Calculated properties

a zero-bias junction of w-Al$_{0.75}$Y$_{0.25}$N(0001) with N-terminated ZrN(111) on both sides (8 cation planes thick, ordered alloy with zigzag chains of the rarer cation, rock-salt ZrN strained to fit the film, single domain, at the interface that the polarization points toward) was studied in r2SCAN+rVV10 (remark: not checked against measurements; an electrode reconstructed; an interface reacted), where its areal density of Al(film)–N(electrode) contacts equals 8.1 per nm², its shortest contact distance between film Al and electrode N atoms equals 1.93 angstrom, its average Al(film)–N(electrode) bond length equals 1.94 angstrom, its areal density of Y(film)–N(electrode) contacts equals 2.7 per nm², its shortest contact distance between film Y and electrode N atoms equals 2.25 angstrom and its average Y(film)–N(electrode) bond length equals 2.25 angstrom.